First-principles data

We ran PBEsol on the Hf(Ta) defect in TaIrSi [Pnma] (12.5% Hf) and found that its density of states within about 0.4 eV of the Fermi level is 0.351 states/eV per atom.